Computed values

Q: What does DFT (r2SCAN) give for tetragonal Pt5NbTi4 (P4/mmm, no. 123)?
A: The plasma frequency is 5.04 eV, the rms Fermi velocity is 4.96 ×10⁵ m/s, the resistivity times mean free path is 10.3 ×10⁻¹⁶ Ω m², the lowest plasma frequency is 4.58 eV, the highest plasma frequency is 5.26 eV and the resistivity times mean free path along best axis is 9.34 ×10⁻¹⁶ Ω m².

Q: What does DFT (r2SCAN) give for Y3Au2Zn4 (C2/m)?
A: The plasma frequency is 4.58 eV, the rms Fermi velocity is 5.13 ×10⁵ m/s, the resistivity times mean free path is 13.2 ×10⁻¹⁶ Ω m², the lowest plasma frequency is 3.99 eV, the highest plasma frequency is 5.17 eV and the resistivity times mean free path along best axis is 10.2 ×10⁻¹⁶ Ω m².

Q: What does DFT (r2SCAN) give for monoclinic Tm15S22 (C2/m, no. 12)?
A: The plasma frequency is 1.25 eV, the rms Fermi velocity is 4.77 ×10⁵ m/s, the resistivity times mean free path is 155 ×10⁻¹⁶ Ω m², the lowest plasma frequency is 0.34 eV, the highest plasma frequency is 1.97 eV and the resistivity times mean free path along best axis is 66.7 ×10⁻¹⁶ Ω m².

Q: What does DFT (r2SCAN) give for tetragonal RhRu3La2Si4 (P-4m2, no. 115)?
A: The plasma frequency is 3.88 eV, the rms Fermi velocity is 4.90 ×10⁵ m/s, the resistivity times mean free path is 18.0 ×10⁻¹⁶ Ω m², the lowest plasma frequency is 3.14 eV, the highest plasma frequency is 5.05 eV and the resistivity times mean free path along best axis is 12.5 ×10⁻¹⁶ Ω m².

Q: What does DFT (r2SCAN) give for orthorhombic In8Zn3Ca3 (Immm, no. 71)?
A: The plasma frequency is 4.27 eV, the rms Fermi velocity is 7.15 ×10⁵ m/s, the resistivity times mean free path is 20.6 ×10⁻¹⁶ Ω m², the lowest plasma frequency is 4.18 eV, the highest plasma frequency is 4.33 eV and the resistivity times mean free path along best axis is 19.2 ×10⁻¹⁶ Ω m².

Task: estimate the DFT (r2SCAN) result for trigonal InIr3Sc2 (P-3m1, no. 164).
Answer: plasma frequency 1.72 eV, rms Fermi velocity 5.05 ×10⁵ m/s, resistivity times mean free path 89.7 ×10⁻¹⁶ Ω m², lowest plasma frequency 1.69 eV, highest plasma frequency 1.74 eV and resistivity times mean free path along best axis 88.7 ×10⁻¹⁶ Ω m²

Q: What does DFT (r2SCAN) give for HfIn (P4/mmm)?
A: The plasma frequency is 5.46 eV, the rms Fermi velocity is 6.78 ×10⁵ m/s, the resistivity times mean free path is 11.5 ×10⁻¹⁶ Ω m², the lowest plasma frequency is 4.51 eV, the highest plasma frequency is 5.87 eV and the resistivity times mean free path along best axis is 10.2 ×10⁻¹⁶ Ω m².

Q: What does DFT (r2SCAN) give for ScMgZnAl (F-43m)?
A: The plasma frequency is 4.10 eV, the rms Fermi velocity is 6.98 ×10⁵ m/s and the resistivity times mean free path is 21.4 ×10⁻¹⁶ Ω m².

Task: estimate the DFT (r2SCAN) result for tetragonal Al12Zn3Ge (P4/mmm, no. 123).
Answer: plasma frequency 9.95 eV, rms Fermi velocity 13.3 ×10⁵ m/s, resistivity times mean free path 7.03 ×10⁻¹⁶ Ω m², lowest plasma frequency 9.70 eV, highest plasma frequency 10.08 eV and resistivity times mean free path along best axis 6.82 ×10⁻¹⁶ Ω m²

Task: estimate the DFT (r2SCAN) result for Hf2ZrIn (I4/mmm).
Answer: plasma frequency 3.52 eV, rms Fermi velocity 3.49 ×10⁵ m/s, resistivity times mean free path 15.3 ×10⁻¹⁶ Ω m², lowest plasma frequency 2.00 eV, highest plasma frequency 4.07 eV and resistivity times mean free path along best axis 11.5 ×10⁻¹⁶ Ω m²

Q: What does DFT (r2SCAN) give for TiPtSi (P21/m)?
A: The plasma frequency is 1.66 eV, the rms Fermi velocity is 2.02 ×10⁵ m/s, the resistivity times mean free path is 39.8 ×10⁻¹⁶ Ω m², the lowest plasma frequency is 1.12 eV, the highest plasma frequency is 2.30 eV and the resistivity times mean free path along best axis is 23.2 ×10⁻¹⁶ Ω m².

Q: What does DFT (r2SCAN) give for orthorhombic Rh6Sr3As5 (Pmmn, no. 59)?
A: The plasma frequency is 2.42 eV, the rms Fermi velocity is 3.27 ×10⁵ m/s, the resistivity times mean free path is 30.1 ×10⁻¹⁶ Ω m², the lowest plasma frequency is 1.03 eV, the highest plasma frequency is 3.17 eV and the resistivity times mean free path along best axis is 18.6 ×10⁻¹⁶ Ω m².

Task: estimate the DFT (r2SCAN) result for orthorhombic Rh5Ta2Ge (Pbam, no. 55).
Answer: plasma frequency 2.60 eV, rms Fermi velocity 2.35 ×10⁵ m/s, resistivity times mean free path 19.1 ×10⁻¹⁶ Ω m², lowest plasma frequency 2.44 eV, highest plasma frequency 2.69 eV and resistivity times mean free path along best axis 18.8 ×10⁻¹⁶ Ω m²

Q: What does DFT (r2SCAN) give for tetragonal CuPt2Ge (P4/mmm, no. 123)?
A: The plasma frequency is 6.12 eV, the rms Fermi velocity is 8.15 ×10⁵ m/s, the resistivity times mean free path is 11.1 ×10⁻¹⁶ Ω m², the lowest plasma frequency is 5.05 eV, the highest plasma frequency is 7.83 eV and the resistivity times mean free path along best axis is 6.88 ×10⁻¹⁶ Ω m².

Q: What does r²SCAN+rVV10 give for Rb3Ag2PdCl9 (P-3m1)?
A: The plasma frequency is 1.43 eV, the rms Fermi velocity is 3.29 ×10⁵ m/s, the resistivity times mean free path is 82.6 ×10⁻¹⁶ Ω m², the lowest plasma frequency is 1.42 eV, the highest plasma frequency is 1.45 eV and the resistivity times mean free path along best axis is 78.4 ×10⁻¹⁶ Ω m².

Task: estimate the DFT (r2SCAN) result for monoclinic Sc4SiAsS2 (P2/m, no. 10).
Answer: plasma frequency 3.94 eV, rms Fermi velocity 6.92 ×10⁵ m/s, resistivity times mean free path 22.0 ×10⁻¹⁶ Ω m², lowest plasma frequency 3.88 eV, highest plasma frequency 3.98 eV and resistivity times mean free path along best axis 21.3 ×10⁻¹⁶ Ω m²